Simulation summary

We ran HSE06 on Heusler VRu2Si (under 10 GPa) (remark: not the ground state) and found that its calculated band gap E_g is 0.00 eV.
We ran PET-OMAD-S (machine-learned potential) on Cd3Pt4In in I4/mmm and found that its compression modulus is 156 GPa.
We ran HSE06 on Sn2Pb5Si in R3m and found that its calculated band gap E_g is 0.00 eV.
When Ba4Mg2CuAuSn4 in Imm2 is calculated with PET-OMat-S (machine-learned potential), the mean atomic volume is 33.7 Å3/atom.
We ran SOGGA on HgCd3ZnTe5 in R3m (remark: doubtful: the gap is so narrow that the bands may be inverted) and found that its hole effective mass (harmonic mean over directions) is 0.080 m₀.
We ran PBEsol on Ge3Si5 in R3m and found that its calculated band gap E_g is 0.34 eV.
When orthorhombic mercury monoxide (shear strain of +3.38% between the [100] and [001] directions) is calculated with HSE12, the calculated minimum direct band gap is 3.454 eV.
When Sc2InN3 in Immm (under 15 GPa) is calculated with BEEF-vdW, the lowest ω_opt(Γ) (< 0 if imaginary) is 151.4 1/cm.